Calculated properties

| Formula | Space group | Method | Enthalpy of formation [eV/atom] |
|---|---|---|---|
| Al<sub>2</sub>PAs | R3m | r2SCAN+D4 | -0.67 |